DFT results

Li2TaNbO6 in P4/m by DFT-PBEsol -> lattice constant a 5.363 Å, lattice constant c 3.915 Å, density 5.659 g/cm³, mean distance to the nearest neighbour 2.047 Å
lead(II) titanate in R3m by PBE0 (remark: doubtful: the step to a band edge, which was taken from another method's bands, may not hold here) -> calculated band gap 4.09 eV
Zn2HfSiO6 in R3 by MS2 (remark: doubtful: it includes the strain energy of another functional's geometry) -> formation energy -2.44 eV per atom
K2Mn2O3 in P21/c, -1.5% (100) biaxial strain by DFT-PBE -> largest spin moment on one atom 4.337 μB, energy relative to the unstrained cell 2.461 meV/atom, mean in-plane stress, positive in tension -1.492 GPa